First-principles data

Ti substituting for Al at the Σ5 (310)[001] symmetric tilt grain boundary in CsCl-type RuAl, substituting for Al 3.2 Å from the boundary plane, one solute atom per 0.84 nm²
functional: DFT-r2SCAN
remark: not checked against measurements
impurity segregation energy with respect to a substitutional lattice site in bulk RuAl (negative if bound): 0.12 eV